InKIBr2 [P1, no. 1] was studied in hybrid DFT (HSE06), where its ΔHf equals -1.24 eV per atom.
Within DFT-PBEsol, the neutral Sc vacancy (site 3 of 3) in InSc3Y4N8 [R3m, no. 160] (48-atom host supercell) (remark: doubtful: the moment doesn't fit the electron count, so bands are partly filled on this k-mesh) is found to have a net spin magnetization integrated over the cell of 1.769 μB and a maximum site-projected spin moment of 0.250 μB.